Computed values

compound & symmetry & system & functional & result \\
\hline
LiMgLaPd2 & I-4m2 & -0.8% uniaxial strain along [100] & WC & average DOS within approximately ±0.2 eV of the Fermi level 0.485 states/eV per atom \\
LaTe2 (lanthanum ditelluride) & C2/m & uniaxially strained by +1.5% along [100], zero transverse strain & MACE-MPA-0 (machine-learned potential) & strain energy per atom 1.347 meV per atom; uniaxial stress σ (positive in tension) 0.753 GPa \\